formula, symmetry, system, functional, vacuum work function [eV]
Hf2PdNi3Al2, "P3m1, no. 156", "(11-20) face, 6.1 Å film", r2SCAN+rVV10, 4.53